A-type lanthanum oxide, point defect Co(La), charge +2, spin 3, about Cs symmetry, nucleus: La with 7 O at 2.32 to 2.77 Å, 3.38 Å from the atom with the most spin, mean of 2 alike / PBEsol on HSE06 geometries (remark: hardly checked against measurements for such a metal; a lower, rearranged state exists; not a gapped ground state in this method; the isotropic part lacks core polarization) / isotropic ¹³⁹La hyperfine coupling a: 5.19 MHz / axial ¹³⁹La hyperfine coupling b (A∥ = a + 2b): 2.23 MHz
ordered Hf0.5Zr0.5O2 (space group Pc), La(Zr)-W(Hf) pair, polar orthorhombic phase, Hf and Zr in alternate (001) planes, charge -3, spin 1, about C1 symmetry, nucleus: La with 8 O at 2.22 to 2.65 Å, part of the defect, 3.66 Å from the atom with the most spin / r2SCAN on HSE06 geometries (remark: hardly checked against measurements for such a metal; the isotropic part lacks core polarization) / isotropic ¹³⁹La hyperfine coupling a: 2.88 MHz / axial ¹³⁹La hyperfine coupling b (A∥ = a + 2b): 0.45 MHz